Simulation summary

| Crystal | Space group | Case | Method | Result | experimental value |
|---|---|---|---|---|---|
| monoclinic ordered GaSe₀.₂₅S₀.₇₅ | No. 6 | - | PBEsol | formation energy per atom -0.56 eV/atom | - |
| Cu2MnSn | Cmcm | -1.5% biaxial strain in the (100) plane | LDA | mean density of states in a window of roughly ±0.2 eV centred on E_F 0.480 states/eV per atom; spin polarization near E_F -27.54 %; largest local spin magnetic moment μ_spin 3.801 μ_B | unstrained Cu2MnSn (Heusler, Fm-3m): ordered moment = 4.1 μB (for Mn) |